{"compound": "α-cristobalite SiO2(101) with 4.9 single silanols per nm²", "system": "reaction O-H* + SiMe3(NHSiMe3) + MeNH2 → O-SiMe3* + SiMe3(NH2) + MeNH2 (first ligand exchange), 1.63 nm² cell", "method": "HSE06-D3(BJ)//r2SCAN+rVV10 with a ωB97M-V cluster correction", "remark": "not checked against measurements", "co-adsorption energy, both molecules, before reaction (negative = bound) [eV]": -1.71, "ΔE from infinitely separated reactants to infinitely separated products [eV]": -0.82}